zinc-blende InP, +0.75% biaxial strain in the (111) plane; PBEsol; calculated smallest direct gap 0.451 eV [experiment: unstrained InP (F-43m): band gap 1.35 eV (300 K)]